* ZnMo₂O₄ in Pbcm: r2SCAN+U weighted surface energy of the Wulff shape 1.43 J m-2, area fraction of the dominant facet family in the Wulff shape 27 %, Wulff shape flatness 1.08, elongation of the Wulff shape 1.07, sphericity (Wulff construction) 0.92, formation energy at a particle size of 5 nm -1.660 eV/atom
* Y₄ScN₄F₂ in P-3m1: r2SCAN+rVV10 weighted surface energy of the Wulff shape 0.65 J m-2, area fraction of the dominant facet family in the Wulff shape 64 %, Wulff shape flatness 4.12, elongation of the Wulff shape 1, sphericity (Wulff construction) 0.64, formation energy at a particle size of 5 nm -2.476 eV/atom
* Ti4Ta2Sn3C4 in P-6m2: DFT (r2SCAN) weighted surface energy of the Wulff shape 1.00 J m-2, area fraction of the dominant facet family in the Wulff shape 58 %, Wulff shape flatness 2.55, elongation of the Wulff shape 1, sphericity (Wulff construction) 0.75, formation energy at a particle size of 5 nm -0.588 eV/atom
* Pt₄Cu in I4/m: DFT (r2SCAN) weighted surface energy of the Wulff shape 1.77 J m-2, Wulff shape flatness 1, elongation of the Wulff shape 1.02, sphericity (Wulff construction) 0.92, formation energy at a particle size of 5 nm 0.125 eV/atom
* Nd₅Zn₄I in P4/mmm: r2SCAN+rVV10 weighted surface energy of the Wulff shape 0.51 J m-2, area fraction of the dominant facet family in the Wulff shape 66 %, Wulff shape flatness 3.81, elongation of the Wulff shape 1, formation energy at a particle size of 5 nm -0.316 eV/atom
* 1T-SiTe2 in P-3m1: r2SCAN+D4 weighted surface energy of the Wulff shape 0.13 J m-2, area fraction of the dominant facet family in the Wulff shape 60 %, Wulff shape flatness 1, elongation of the Wulff shape 1.03, sphericity (Wulff construction) 0.89, formation energy at a particle size of 5 nm 0.075 eV/atom
* Ti₃Ru₄Si in Im-3m: DFT (r2SCAN) weighted surface energy of the Wulff shape 2.78 J m-2, Wulff shape flatness 1, elongation of the Wulff shape 1, sphericity (Wulff construction) 0.96, formation energy at a particle size of 5 nm -0.585 eV/atom
* CuInSe2 in Pmc21: r2SCAN+rVV10 weighted surface energy of the Wulff shape 0.49 J m-2, area fraction of the dominant facet family in the Wulff shape 37 %, Wulff shape flatness 1.68, elongation of the Wulff shape 1.23, sphericity (Wulff construction) 0.87, formation energy at a particle size of 5 nm -0.428 eV/atom
* KRu2P2 in I4/mmm, face: (0 0 1): DFT (r2SCAN) weighted surface energy of the Wulff shape 0.82 J m-2, area fraction of the dominant facet family in the Wulff shape 51 %, Wulff shape flatness 3.39, elongation of the Wulff shape 1, sphericity (Wulff construction) 0.75, formation energy at a particle size of 5 nm -0.573 eV/atom
* Ga₃₃O₄₇ in Pm: DFT (r2SCAN) weighted surface energy of the Wulff shape 1.06 J m-2, area fraction of the dominant facet family in the Wulff shape 53 %, Wulff shape flatness 2.17, elongation of the Wulff shape 1.09, sphericity (Wulff construction) 0.79, formation energy at a particle size of 5 nm -1.909 eV/atom
* In₂Se₅ in P2₁2₁2₁: r2SCAN+rVV10 weighted surface energy of the Wulff shape 0.31 J m-2, area fraction of the dominant facet family in the Wulff shape 47 %, Wulff shape flatness 1.75, elongation of the Wulff shape 1.23, sphericity (Wulff construction) 0.84, formation energy at a particle size of 5 nm -0.372 eV/atom
* Cs5Nb12O32 in P2/m: DFT (r2SCAN) weighted surface energy of the Wulff shape 0.31 J m-2, area fraction of the dominant facet family in the Wulff shape 67 %, Wulff shape flatness 3.61, elongation of the Wulff shape 1.06, sphericity (Wulff construction) 0.67, formation energy at a particle size of 5 nm -2.761 eV/atom
* barium monogermanide in Cmcm: DFT (r2SCAN) weighted surface energy of the Wulff shape 0.40 J m-2, area fraction of the dominant facet family in the Wulff shape 51 %, Wulff shape flatness 1.42, elongation of the Wulff shape 1.29, sphericity (Wulff construction) 0.84, formation energy at a particle size of 5 nm -0.600 eV/atom
* Na2Ho3Ir4Sn4Si6 in P4/mbm, face: (0 0 1): DFT (PBEsol) (remark: with most of the surface rearranged) weighted surface energy of the Wulff shape 1.08 J m-2, area fraction of the dominant facet family in the Wulff shape 29 %, Wulff shape flatness 1.03, elongation of the Wulff shape 1, sphericity (Wulff construction) 0.96, formation energy at a particle size of 5 nm -0.354 eV/atom
* yttrium pyrosilicate in C2/c: r2SCAN+rVV10 weighted surface energy of the Wulff shape 0.96 J m-2, area fraction of the dominant facet family in the Wulff shape 46 %, Wulff shape flatness 1.69, elongation of the Wulff shape 1.21, sphericity (Wulff construction) 0.83, formation energy at a particle size of 5 nm -3.377 eV/atom
* SrB₂O₂S₂ in Pbcn: DFT (r2SCAN) weighted surface energy of the Wulff shape 0.26 J m-2, area fraction of the dominant facet family in the Wulff shape 49 %, Wulff shape flatness 1.09, elongation of the Wulff shape 2.37, sphericity (Wulff construction) 0.77, formation energy at a particle size of 5 nm -1.962 eV/atom
* CsAgHg₂Si₂Te₆ in P-1: r2SCAN+rVV10 (remark: with most of the surface rearranged) weighted surface energy of the Wulff shape 0.25 J m-2, area fraction of the dominant facet family in the Wulff shape 25 %, Wulff shape flatness 1.73, elongation of the Wulff shape 1.16, sphericity (Wulff construction) 0.86, formation energy at a particle size of 5 nm -0.237 eV/atom
* TlCoFe2Te3 in P21/m: DFT (r2SCAN) weighted surface energy of the Wulff shape 0.19 J m-2, Wulff shape flatness 1.04, elongation of the Wulff shape 2.76, sphericity (Wulff construction) 0.83, formation energy at a particle size of 5 nm -0.109 eV/atom
* double perovskite Ba₂MgMoO₆: DFT (r2SCAN) weighted surface energy of the Wulff shape 1.12 J m-2, area fraction of the dominant facet family in the Wulff shape 46 %, Wulff shape flatness 1, elongation of the Wulff shape 1, sphericity (Wulff construction) 0.97, formation energy at a particle size of 5 nm -2.776 eV/atom
* KLiCu₂Si₄O₁₂ in C2/m: r2SCAN+U weighted surface energy of the Wulff shape 0.53 J m-2, area fraction of the dominant facet family in the Wulff shape 71 %, Wulff shape flatness 4.28
* In₃N₂ in P3m1: r2SCAN+rVV10 weighted surface energy of the Wulff shape 0.84 J m-2, area fraction of the dominant facet family in the Wulff shape 55 %, Wulff shape flatness 2.31, elongation of the Wulff shape 1, formation energy at a particle size of 5 nm 0.057 eV/atom
* Li₇Nb₉O₁₈ in Cm: DFT (r2SCAN) weighted surface energy of the Wulff shape 0.74 J m-2, area fraction of the dominant facet family in the Wulff shape 70 %, Wulff shape flatness 4.38, elongation of the Wulff shape 1, sphericity (Wulff construction) 0.64, formation energy at a particle size of 5 nm -2.500 eV/atom
* AlNp₆O₁₂ in R-3: DFT (r2SCAN) weighted surface energy of the Wulff shape 0.68 J m-2, area fraction of the dominant facet family in the Wulff shape 86 %, Wulff shape flatness 1, elongation of the Wulff shape 1.35, sphericity (Wulff construction) 0.83, formation energy at a particle size of 5 nm -3.384 eV/atom
* γ-manganese selenide: r2SCAN+rVV10 weighted surface energy of the Wulff shape 0.62 J m-2, area fraction of the dominant facet family in the Wulff shape 44 %, Wulff shape flatness 1, formation energy at a particle size of 5 nm -0.779 eV/atom
* YNb₃O₆ in P6₃/mcm: DFT (r2SCAN) weighted surface energy of the Wulff shape 1.88 J m-2, area fraction of the dominant facet family in the Wulff shape 33 %, Wulff shape flatness 1.04, elongation of the Wulff shape 1, sphericity (Wulff construction) 0.96, formation energy at a particle size of 5 nm -2.805 eV/atom
* Ba₃Ge₄ in Immm: r2SCAN+rVV10 weighted surface energy of the Wulff shape 0.49 J m-2, Wulff shape flatness 1.12, elongation of the Wulff shape 1.29, sphericity (Wulff construction) 0.87, formation energy at a particle size of 5 nm -0.541 eV/atom
* TlZr₄Te₅ in P-6m2: r2SCAN+rVV10 weighted surface energy of the Wulff shape 0.66 J m-2, area fraction of the dominant facet family in the Wulff shape 54 %, Wulff shape flatness 2.55, elongation of the Wulff shape 1, sphericity (Wulff construction) 0.79, formation energy at a particle size of 5 nm -0.800 eV/atom
* LuO(OH) in Pnma: DFT (r2SCAN) (remark: with most of the surface rearranged) weighted surface energy of the Wulff shape 0.53 J m-2, area fraction of the dominant facet family in the Wulff shape 68 %, Wulff shape flatness 1, elongation of the Wulff shape 2.15, sphericity (Wulff construction) 0.82, formation energy at a particle size of 5 nm -2.710 eV/atom
* Fe2TcIn in Cmcm: DFT (r2SCAN) weighted surface energy of the Wulff shape 0.77 J m-2, area fraction of the dominant facet family in the Wulff shape 71 %, Wulff shape flatness 4.63, elongation of the Wulff shape 1, sphericity (Wulff construction) 0.63, formation energy at a particle size of 5 nm 0.158 eV/atom
* NaSr₆O₆(O₂) in P2₁/m: DFT (PBEsol) weighted surface energy of the Wulff shape 0.26 J m-2, area fraction of the dominant facet family in the Wulff shape 64 %, Wulff shape flatness 3.63, elongation of the Wulff shape 1, sphericity (Wulff construction) 0.66, formation energy at a particle size of 5 nm -2.342 eV/atom
* molybdite (molybdenum(VI) oxide): r2SCAN+rVV10 weighted surface energy of the Wulff shape 0.50 J m-2, area fraction of the dominant facet family in the Wulff shape 40 %, Wulff shape flatness 1.15, elongation of the Wulff shape 1.13, sphericity (Wulff construction) 0.90, formation energy at a particle size of 5 nm -1.996 eV/atom
* Ta2HS in P4/nmm, face: (0 0 1): r2SCAN+rVV10 weighted surface energy of the Wulff shape 0.82 J m-2, area fraction of the dominant facet family in the Wulff shape 61 %, Wulff shape flatness 3.03, elongation of the Wulff shape 1, sphericity (Wulff construction) 0.71, formation energy at a particle size of 5 nm -0.376 eV/atom